DFT results

PuBr2 (space group P63mc)
functional: r²SCAN+rVV10
unsigned on-site spin magnetic moment (Pu, w/ SOC): 5.05 μ_B
total spin moment M_spin with spin–orbit coupling (SOC): 5.86 μB per formula unit

Mn2FeCo2IrAl2 (space group P-4m2)
functional: r²SCAN
unsigned on-site spin magnetic moment (Mn, w/ SOC): 3.18 μ_B
unsigned on-site spin magnetic moment (Fe, w/ SOC): 1.87 μ_B
unsigned on-site spin magnetic moment (Co, w/ SOC): 1.36 μ_B
unsigned on-site spin magnetic moment (Ir, w/ SOC): 0.20 μ_B
total spin moment M_spin with spin–orbit coupling (SOC): 7.03 μB per formula unit